Crystal, Symmetry, Method, E_f [eV per atom]
Ga₃AlIn₂N₆, No. 157, PBEsol+D3, -0.72
MgZnIn₄O₈, No. 216, r2SCAN, -1.98
MgSn₂Br₆, No. 162, PBEsol, -1.09
LaFe₂Si₂, No. 139, PET-OMat-S (machine-learned potential), -0.61